First-principles data

r²SCAN run on bare Pt(111), one impact of a neutral 14.3 eV Xe atom, incident at 45° from the normal, on a line that passes 0.94 Å from Pt at the top and 1.90 Å from Pt at the top, slab at 0 K, at the moment of the greatest force on the projectile (remark: not checked against measurements; one trajectory, not a mean) finished: potential energy (relative to the slab at rest and the projectile far away) = 5.11 eV
RPBE on r2SCAN geometries run on p(2×2) asymmetric-dimer model of clean Si(100), one impact of a neutral 50 eV Ar atom, incident along the normal, on a line that passes 1.79 Å from Si at the top and 0.84 Å from Si 1.4 Å below the top, slab at 0 K, at the moment of the greatest force on the projectile (remark: not checked against measurements; one trajectory, not a mean) finished: potential energy (relative to the slab at rest and the projectile far away) = 16.06 eV
PBEsol on r2SCAN geometries run on bare W(100), one impact of a neutral 8 eV He atom, incident along the normal, on a line that passes 1.19 Å from W at the top and 1.11 Å from W 1.5 Å below the top, slab at 0 K, at the moment of the greatest force on the projectile (remark: not checked against measurements; one trajectory, not a mean) finished: potential energy (relative to the slab at rest and the projectile far away) = 3.69 eV
PBEsol on r2SCAN geometries run on a-SiO2 with 1.4 free OH/nm², one impact of a neutral 50 eV Ar atom, incident at 75° from the normal, on a line that passes 1.57 Å from O 0.6 Å below the top and 1.87 Å from O 0.4 Å below the top, slab at 0 K, at the moment of the greatest force on the projectile (remark: not checked against measurements; one trajectory, not a mean; a learned potential made the glass) finished: potential energy (relative to the slab at rest and the projectile far away) = 4.97 eV
PBEsol on r2SCAN geometries run on bare m-HfO2(-111) surface, one impact of a neutral 5 eV Cl atom, incident along the normal, aimed at a point 0.1 Å from the highest Hf atom, on a line that passes 1.69 Å from O at the top and 0.10 Å from Hf 0.9 Å below the top, slab at 0 K, at the moment of the greatest force on the projectile (remark: not checked against measurements; one trajectory, not a mean) finished: potential energy (relative to the slab at rest and the projectile far away) = 3.51 eV
r2SCAN+rVV10 on r2SCAN geometries run on one-layer-thick 2D MoS2, one impact of a neutral 25 eV Ar atom, incident along the normal, aimed at a point 0.1 Å from the middle of the widest gap between the top atoms, on a line that passes 1.73 Å from S at the top and 1.87 Å from S at the top, slab at 0 K, at the moment of the greatest force on the projectile (remark: not checked against measurements; one trajectory, not a mean) finished: potential energy (relative to the slab at rest and the projectile far away) = 10.90 eV
RPBE on r2SCAN geometries run on uncovered Cu(111) substrate, one impact of a neutral 25 eV F atom, incident along the normal, aimed at a point 0.1 Å from the highest Cu atom, on a line that passes 0.10 Å from Cu at the top and 1.36 Å from Cu 2.1 Å below the top, slab at 0 K, at the moment of the greatest force on the projectile (remark: not checked against measurements; the pseudopotentials make the closest collision's repulsion too low; one trajectory, not a mean) finished: potential energy (relative to the slab at rest and the projectile far away) = 19.42 eV
RPBE on r2SCAN geometries run on (0001) graphite surface, one impact of a neutral 5 eV Ar atom, incident at 60° from the normal, on a line that passes 1.42 Å from C at the top and 1.17 Å from C at the top, slab at 0 K, at the moment of the greatest force on the projectile (remark: not checked against measurements; one trajectory, not a mean) finished: potential energy (relative to the slab at rest and the projectile far away) = 1.17 eV
RPBE on r2SCAN geometries run on Mo(110), with half a layer of O in threefold hollows (2×1), one impact of a neutral 25 eV Ar atom, incident along the normal, aimed at a point 0.1 Å from the highest Mo atom, on a line that passes 1.77 Å from O 1.1 Å above the top and 1.78 Å from O 1.1 Å above the top, slab at 0 K, at the moment of the greatest force on the projectile (remark: not checked against measurements; one trajectory, not a mean) finished: potential energy (relative to the slab at rest and the projectile far away) = 18.05 eV